Simulation summary

1. RbAsF6 (space group R-3), (11-20) surface, 11.7 Å film: PBE average distance from each atom to its closest neighbor 1.931 Å, film thickness (nucleus to nucleus) 10.54 Å, shortest interatomic distance 1.763 Å
2. MnAu2 (space group I4/mmm), (001) surface, 4.3 Å film: PBEsol average distance from each atom to its closest neighbor 2.759 Å, film thickness (nucleus to nucleus) 2.865 Å, shortest interatomic distance 2.759 Å
3. In2Te5(100) surface (space group No. 87), film thickness 12.0 Å: PBEsol average distance from each atom to its closest neighbor 2.799 Å, film thickness (nucleus to nucleus) 10.99 Å, shortest interatomic distance 2.745 Å
4. TiGeSi(100) surface (space group No. 43), film thickness 6.2 Å: PBE average distance from each atom to its closest neighbor 2.529 Å, film thickness (nucleus to nucleus) 5.244 Å, shortest interatomic distance 2.483 Å
5. Pd2GeSi(100) surface (space group No. 31), film thickness 8.7 Å: PBE average distance from each atom to its closest neighbor 2.450 Å, film thickness (nucleus to nucleus) 6.992 Å, shortest interatomic distance 2.375 Å
6. NbN (space group I41md), (110) surface, 7.2 Å film: PBE average distance from each atom to its closest neighbor 2.140 Å, film thickness (nucleus to nucleus) 6.056 Å, shortest interatomic distance 2.101 Å
7. Li2PtF6(001) surface (space group No. 136), film thickness 13.7 Å: PBEsol average distance from each atom to its closest neighbor 1.943 Å, film thickness (nucleus to nucleus) 12.13 Å, shortest interatomic distance 1.876 Å
8. CrB (space group Cmcm), (001) surface, 8.7 Å film: PBEsol (remark: doubtful) average distance from each atom to its closest neighbor 1.932 Å, film thickness (nucleus to nucleus) 7.251 Å, shortest interatomic distance 1.742 Å